Simulation summary

reaction Mo((CH3)3CN)2(N(CH3)2)2* → Mo((CH3)3CN)(N(CH3)2)2* + (CH3)3CN* on Mo(110) precovered with 9.1 NH per nm², supercell area of 1.75 nm² by r2SCAN+rVV10//rev-vdW-DF2 (remark: the same calculation in rev-vdW-DF2 missed its lab check on clean surfaces' barriers; the layer rearranges into a higher form than its reference, and a lower one may exist) → energy of the transition state relative to the gas-phase reactant -0.35 eV
reaction Ru(tmm)(CO)3* → Ru(CH2C(CH)CH2)(CO)3* + H* on Ru(0001) precovered with 3.8 NH per nm², 1.59 nm² cell, tmm: trimethylenemethane by RPBE//rev-vdW-DF2 → energy of the transition state relative to the gas-phase reactant 0.14 eV, energy of the transition state less that on the clean surface, both relative to the gas 0.62 eV